| Formula | Space group | System | Functional | Volume per atom [Å^3/atom] |
|---|---|---|---|---|
| Ge5C | I-4m2 | - | GFN1-xTB (tight binding) | 20.2 |
| Rh2TiGe2 | I4/mmm | +1% equibiaxial strain in (001) | r²SCAN | 16.1 |
| HgPb2SeTe2 | Imm2 | - | GGA-PBEsol | 29.6 |
| Al3NiRu2 | P-3m1 | +1.5% equibiaxial strain in (0001) | vdW-DF3-opt2 | 13.2 |